First-principles data

| Crystal | Case | Theory | Remark | Thermodynamic energy threshold E_thr at 0 K [eV] |
|---|---|---|---|---|
| gas-phase dissociative electron attachment e⁻ + AlMe2(vinyl) → AlMe(vinyl) + CH3⁻ | - | PBE0-D3(BJ)//ωB97X-D3(BJ) | not checked against measurements | 3.48 |
| gas-phase dissociative electron attachment e⁻ + HNEtMe → CH3NHCHCH3 + H⁻ | parent molecule: ethylmethylamine | B2GP-PLYP-D3(BJ)//ωB97X-D3(BJ) | not checked against measurements | 3.24 |
| electron-attachment-induced cleavage of vapor-phase SeHF into neutral SeH and the atomic fluorine anion | - | B2GP-PLYP-D3(BJ)//ωB97X-D3(BJ) | not checked against measurements | -0.16 |
| gas-phase ion-pair formation e⁻ + TaCl4(NHMe) → TaCl4⁻ + NHMe⁺ (rearranged) + e⁻ | - | B2GP-PLYP-D3(BJ)//ωB97X-D3(BJ) | not checked against measurements; a ground state's spin is unsure | 7.81 |